Crystal & Space group & Method & Result \\
\hline
Cm$_2$Cu$_2$I & P-6m2, No. 187 & r2SCAN+rVV10 & resistivity times mean free path along worst axis 540 ×10⁻¹⁶ Ω m² \\
InMg$_3$La$_4$ & R-3m, No. 166 & r2SCAN & field gradient Vzz (In) -0.65 ×10²¹ V/m²; field gradient's asymmetry (In) 0.00; quadrupole coupling size (In) 12.0 MHz; highest NQR line (In) 2.01 MHz \\
ordered KBr$_{0.75}$Cl$_{0.25}$ & Cmmm, No. 65 & HSE06 & calculated least direct gap 5.75 eV; calculated band gap with spin-orbit coupling 5.60 eV; calculated least direct gap with spin-orbit coupling 5.60 eV \\
Ga$_{12}$Bi$_2$Sr$_6$O$_{27}$ & R3, No. 146 & r2SCAN & electron density of states mass 4.1 m_e; effective density of conduction states at 300 K 2.1e+20 per cm³; distance to the next conduction band 0.18 eV; hole density of states mass 12 m_e; effective density of valence states at 300 K 1.1e+21 per cm³; distance to the next valence band 0.36 eV \\